Simulation summary

When SnHg3Se4 (I-42m) (-1% uniaxial strain along [100]) is calculated with r²SCAN, the calculated band gap is 0.3 eV.
We ran HSE06 on rhombohedral HgBe4S2Te3 (R3m, no. 160) and found that its calculated band gap is 0.6 eV.
When triclinic Na4Li4HfTiO8 (P-1, no. 2) is calculated with HSE06, the calculated band gap is 4.5 eV.
When C6H9NO4S (P21/c) (at 2 GPa) is calculated with GW (G₀W₀@PBE), the calculated band gap is 5.9 eV.
We ran N12-SX on triclinic C6H8B2O4 (P-1, no. 2) ((010) in-plane biaxial strain of +1.2%) and found that its calculated band gap is 4.3 eV.
We ran GAM on trigonal Hg3SSe2 (P3m1, no. 156) ([0001] axis strained by +2%, remaining dimensions unchanged) and found that its calculated band gap is 0.0 eV.
When HfTe2 (P63mc) (+1.6% biaxial strain in the (0001) plane, other dimensions held) is calculated with LDA, the calculated band gap is 0.0 eV.
When Ca3PSb (Pmmn) (on the lattice of Sr3PSb) is calculated with HSE06, the calculated band gap is 1.4 eV.
We ran HSE06 on monoclinic NiAl2S4 (C2/m, no. 12) (cell parameters taken from NiCr2S4) and found that its calculated band gap is 0.0 eV.
We ran HSE06 on tetragonal Zr4MoGa (P4/mcc, no. 124) and found that its calculated band gap is 0.0 eV.
When orthorhombic CsAuS2 (Cmcm, no. 63) is calculated with TPSS, the calculated band gap is 1.2 eV.
When CrB-type scandium monosilicide ((100) in-plane biaxial strain of +3%) is calculated with HSE12s, the calculated band gap is 0.0 eV. Experiment gives unstrained ScSi (Cmcm) a band gap of 0 eV (metallic, no gap).
When hexagonal ZrS2 (zirconium disulfide) (P63mc, no. 186) (cell parameters taken from ZrSe2) is calculated with HSEsol, the calculated band gap is 2.1 eV. Experiment gives unstrained ZrS2 (1T, P-3m1) a band gap of 1.68 eV.
When rhombohedral PbSnHg2Se4 (R3m, no. 160) is calculated with r²SCAN, the calculated band gap is 0.0 eV.
We ran HSE06+D3 on triclinic C8H6N2O2S4 (P-1, no. 2) (at p = 0.5 GPa) and found that its calculated band gap is 1.9 eV.
We ran evGW0@r2SCAN on monoclinic Hf4ZrS10 (C2/m, no. 12) (+4.5% [010]/[001] shear strain) and found that its calculated band gap is 2.0 eV.